Task: estimate the rVV10 result for GeMg₂Rh₄Zr (space group #123).
Answer: mean atomic volume 15.7 Å3/atom

Task: estimate the r2SCAN result for Au₂Cs₂Se₃TeZn₂ (space group #8).
Answer: formation energy -0.84 eV atom⁻¹